Calculated properties

CdZnSeTe (R3m) was studied in Stillinger-Weber (force field), where its average volume per atom equals 28.1 Å^3/atom.
A (0 1 0)-oriented surface of demicheleite-(I) (bismuth sulfide iodide) (Pnma) (4.2 Å thick) was studied in LAK, where its VBM depth below vacuum equals 6.66 eV. As measured, BiSI (Pnma) has an ionisation energy of 6.1 eV (approximate; BiOI contamination observed on sample surface).
A two-dimensional structure of Br4PbSn (C2/m) (layer number N = 1) was studied in HSE06@PBE, where its calculated band gap equals 3.06 eV.
A (11-20)-oriented surface of GeSi2Sn (R3m) (4.1 Å thick hydrogen-passivated film) was studied in PBEsol, where its VBM depth below vacuum equals 4.98 eV.